Calculated properties

At the PBEsol level, Co4AlSi3Ge4 (I-42m) shows a formation enthalpy of -0.4 eV/atom. In experiments on Mg3Pr (Fm-3m), the formation enthalpy is -46.7 kJ/mol, or -0.121 eV/atom. According to r2SCAN, Mg3Pr (Fm-3m) (remark: doubtful) has a formation enthalpy of -0.1 eV/atom. According to r2SCAN+rVV10, the (110) surface of TiRuCoAl (F-43m) (4.2 Å film) has a surface formation energy of 2.8 J/m². At the PBEsol level, a slab model of the (10-11) surface of SrO (thickness ≈ 15 Å, Se substituted for the outermost O) shows a VBM depth below vacuum of 6.3 eV. According to r2SCAN+SOC, a cadmium dopant on a zirconium site (Cd(Zr)) (15-fold site) in D88 Zr5Si3 (on 1 of 20 sublattice sites) (remark: doubtful: it includes the strain energy of another functional's geometry) has a substitutional energy of 2.0 eV. According to r2SCAN+D3(BJ), As substituting for O (site 3 of 3) in WAlO4 (C2/m) (1 in 24) (remark: doubtful: it includes the strain energy of another functional's geometry) has a substitutional energy of 10.0 eV. According to HSE06, a hydrogen dopant on an oxygen site (H(O)) (site 3 of 6) in δ′-SrSiO3 (on 1 of 24 sublattice sites) has a calculated largest Eg near the Fermi energy of 3.026 eV, a calculated HOMO-LUMO energy gap ΔEHL of 2.610 eV, a cell spin magnetic moment of 1 μB and a largest single-site spin moment (m_max) of 0.095 μB. At the HSE06 level, Ga substituting for Al (10-fold site) in ScV4Al8 (I4/mmm) (1 in 16) shows a substitutional energy of -0.1 eV. At the M05 level, neutral antisite gallium on the boron sublattice (Ga(B)) (site 2 of 5) in GaB5P6 (Cm, no. 8) (simulation box of 24 atoms) shows a calculated largest Eg near the Fermi energy of 1.839 eV and a calculated HOMO-LUMO energy gap ΔEHL of 1.839 eV. According to PBEsol, a copper dopant on a cadmium site (Cu(Cd)) in CdIn2O4 (I41/amd, no. 141) (on 1 of 4 sublattice sites) has a cell spin magnetic moment of 1 μB and a largest single-site spin moment (m_max) of 0.591 μB. At the MS1 level, a gold dopant on a gallium site (Au(Ga)) in alpha-AgGaO2 (R-3m, no. 166) (on 1 of 7 sublattice sites) (remark: doubtful: it includes the strain energy of another functional's geometry) shows a substitutional energy of 6.1 eV. At the LDA level, SnGe2 (I41/amd, no. 141) shows a formation enthalpy of 0.1 eV/atom. At the HISS level, a neutral silicon interstitial (Si(i)) in Y3Ag2Si4 (C2/m, no. 12) (simulation box of 27 atoms) shows an average DOS within approximately ±0.4 eV of the Fermi level of 0.240 states/eV per atom. According to PBEsol, an yttrium dopant on a scandium site (Y(Sc)) (site 3 of 4) in Sc5Ga3 (C2/m, no. 12) (on 1 of 20 sublattice sites) has an average DOS within approximately ±0.4 eV of the Fermi level of 0.972 states/eV per atom. According to r2SCAN, a gadolinium dopant on a lead site (Gd(Pb)) in rock-salt PbSe (on 1 of 16 sublattice sites) (remark: doubtful) has a substitutional energy of -2.8 eV. According to HSEsol, a beryllium dopant on a copper site (Be(Cu)) (4-fold site) in Cu4O3 (I41/amd, no. 141) (6.25% Be doping) has an average DOS within approximately ±0.4 eV of the Fermi level of 0.000 states/eV per atom, a cell spin magnetic moment of 7 μB and a largest single-site spin moment (m_max) of 0.714 μB. According to PBEsol, Ta3CrC4 (P4/mmm, no. 123) has a lattice parameter a of 3.108 Å and a unit-cell parameter c of 8.693 Å. According to PBEsol, a (100)-oriented surface of Cs2NiBr5 (I4mm, no. 107) (slab thickness = 11.3 Å) has an electron affinity χ of 5.4 eV. At the PBEsol level, NiGeP3 (Cc, no. 9) shows an average DOS within approximately ±0.4 eV of the Fermi level of 0.297 states/eV per atom. According to HSE06, a neutral barium vacancy (V(Ba)) (14-fold site) in Ba4Ni (Fdd2, no. 43) (simulation box of 30 atoms) has an average DOS within approximately ±0.4 eV of the Fermi level of 0.812 states/eV per atom. At the r2SCAN level, HfTa2Al2 (P4/mbm, no. 127) shows a lattice parameter a of 7.172 Å, a unit-cell parameter c of 3.424 Å, a theoretical density of 11.21 g/cm^3, a ⟨dNN⟩ of 2.640 Å and a shortest interatomic contact of 2.502 Å. According to DSH, In2TaNbO8 (P2) has a calculated band-gap energy of 5.9 eV. According to PBEsol, neutral antisite indium on the antimony sublattice (In(Sb)) in Au4InSb (P2/c, no. 13) (24-atom supercell, elemental reference states) has a defect formation energy of -0.5 eV. According to PBEsol, the (100) surface of DyFe4Si2 (P42/mnm) (3.5 Å film) has a calculated band-gap energy of 0.0 eV.